First-principles data

Ti8C4O3 (C2/m), neutral C interstitial, 30-atom cell, from the pure elements by DFT (LDA) (remark: doubtful: it includes the strain energy of another functional's geometry) → E_form -1.78 eV
La5Pd2Ga (#69), Pd_i⁰, vs. pure elements, 32 atoms/cell by r2SCAN+SOC (remark: doubtful: it includes the strain energy of another functional's geometry) → E_form -0.91 eV
CdSnBi2 (#122), V_Sn⁰, vs. pure elements, 32 atoms/cell by r2SCAN+rVV10 (remark: doubtful: it includes the strain energy of another functional's geometry) → E_form 1.58 eV
Mg6ZnAl (#156), Mg_Zn⁰, vs. pure elements, 72 atoms/cell by optB88-vdW (remark: doubtful: it includes the strain energy of another functional's geometry) → E_form 0.37 eV
As2Te5 (#12), V_As⁰, As-rich environment, 35 atoms per supercell by MS-B86bl (remark: doubtful: it includes the strain energy of another functional's geometry) → E_form 0.84 eV
Pt6ZnSb (P4/mmm), neutral Pt vacancy (next to 8 Pt, 2 Sb and 2 Zn), 32-atom cell, from the pure elements by SOGGA (remark: doubtful: it includes the strain energy of another functional's geometry) → E_form 1.38 eV
CaMg2AsSb (#156), V_Sb⁰, vs. pure elements, 45 atoms/cell by rMS-RPBEl (remark: doubtful) → E_form 2.96 eV
Mg6In2N (#225), V_In⁰, vs. pure elements, 72 atoms/cell by DFT (LDA) (remark: doubtful: it includes the strain energy of another functional's geometry) → E_form 0.83 eV
GeSiC3 (#8), V_Ge⁰ (site 2 of 2), vs. pure elements, 50 atoms/cell by DFT-r2SCAN → E_form 0.20 eV
In2PAs (#8), As_In⁰ (site 2 of 4), vs. pure elements, 32 atoms/cell by DFT-r2SCAN → E_form 2.18 eV
ZnAl2Se4 (zinc aluminum selenide) (#111), Se_i⁰, vs. pure elements, 56 atoms/cell by DFT-PBEsol → E_form 1.92 eV
AgCu2 (#227), Cu_Ag⁰, Cu-rich environment, 48 atoms per supercell by r2SCAN+SOC → E_form 0.61 eV
HfTaPd6 (#194), Pd_Hf⁰, vs. pure elements, 32 atoms/cell by DFT-HSE06 (remark: doubtful: it includes the strain energy of another functional's geometry) → E_form 2.67 eV
TaW3S5Te3 (Pm), neutral Te vacancy (site 1 of 3), 24-atom cell, from the pure elements by DFT (LDA) (remark: doubtful: it includes the strain energy of another functional's geometry) → E_form 2.68 eV
Nb3W5 (#229), C_i⁰, W-rich environment, 32 atoms per supercell by DFT-HSE06 (remark: doubtful: it includes the strain energy of another functional's geometry) → E_form 0.29 eV
CaCo3V4O12 (#204), Co_V⁰, vs. pure elements, 40 atoms/cell by DFT (LDA) (remark: doubtful: it includes the strain energy of another functional's geometry) → E_form 4.24 eV
NbMn8Ru3 (P3m1), neutral Ru-on-Mn antisite (site 2 of 4), 36-atom cell, from the pure elements by DFT-PBEsol → E_form 0.67 eV
Ba3Sr3Ca8 (#2), Sr_Ca⁰ (next to 4 Ba, 6 Ca and 2 Sr), vs. pure elements, 28 atoms/cell by DFT-r2SCAN → E_form 0.01 eV
Ta2Nb4CN5 (#12), C_N⁰ (next to 5 Nb and 1 Ta), vs. pure elements, 36 atoms/cell by PET-MAD-S 1.6 (machine-learned potential) → E_form 1.27 eV
Nb7Ru (#139), V_Ru⁰, Nb-rich environment, 32 atoms per supercell by r2SCAN+D3(BJ)+SOC (remark: doubtful: it includes the strain energy of another functional's geometry) → E_form 3.38 eV
Cu2BiInSe4 (#121), Cu_In⁰, vs. pure elements, 32 atoms/cell by DFT-r2SCAN → E_form 1.49 eV
ZrSe2Br2 (#12), V_Se⁰ (site 2 of 2), vs. pure elements, 30 atoms/cell by r2SCAN+D3(BJ)-ATM → E_form 0.37 eV
Ti4SiC2Sb (#187), Si_C⁰, vs. pure elements, 32 atoms/cell by DFT-PBEsol → E_form 3.06 eV
Li3BaNb4O12 (#204), V_Li⁰, vs. pure elements, 40 atoms/cell by DFT-PBEsol → E_form 2.19 eV